First-principles data

Compound	Symmetry	Theory	Result
Al3Rh2Ti	P4/mmm, tetragonal	AM05	computed VBM–CBM gap 0.00 eV
Co2NbSi2	I4/mmm	AM05	lowest zone-centre optic mode frequency (negative when imaginary) 157.0 cm-1